First-principles data

Task: estimate the HSE06 on r²SCAN geometries result for an In atom (bonded to 5 O; 3.21 Å from the defect) at interstitial H (charge -1; as H on metal; nearest metals In at 1.9 Å, Zn at 1.9 Å, Zn at 2.5 Å, In at 3.2 Å and In at 3.3 Å) in a-InGaZnO4 (cooling rate 3 K/ps) (remark: such values missed their lab check, which had only other elements; a learned potential made the glass; usually not the lowest form at this charge; includes a lasting rearrangement of the glass).
Answer: QCC C_Q for In-115 369 MHz